Li2HgSiS2Se2 [Fmm2, no. 42]; HISS+SOC; CBM effective mass 0.23 mₑ
RbSr2O6I [R-3, no. 148]; r2SCAN meta-GGA; CBM effective mass 0.56 mₑ
Ca4ZnO5 [I4]; HISS; CBM effective mass 0.44 mₑ
Na2YSbSe4 [P2/m, no. 10]; r2SCAN meta-GGA (remark: doubtful); CBM effective mass 0.25 mₑ
Sr2ScTaO6 [R-3, no. 148]; r2SCAN meta-GGA; CBM effective mass 0.68 mₑ
BaSiSe3 [C2/m, no. 12]; r2SCAN meta-GGA; CBM effective mass 0.73 mₑ
HgBe4S5 [I-4m2, no. 119]; r2SCAN meta-GGA; CBM effective mass 0.52 mₑ
Ag3C3N3TeS2 [Cm, no. 8]; LAK; CBM effective mass 0.52 mₑ